{"formula": "clean W(110)", "case": "surface W atom (bonded to 10 W, and to Cl of the adsorbate; level with the adsorbate-free surface's top heavy atom; one of 3 alike) beside reacted SiMe3Cl (split into C3H9Si (on W) and Cl (on W)), adsorption density 0.88 nm⁻²", "xc": "r²SCAN+rVV10", "remark": "other products may be lower", "smallest bonded W–W distance [angstrom]": 2.68, "longest W–W bond [angstrom]": 3.19, "W–Cl bond length to the adsorbate [angstrom]": 2.58}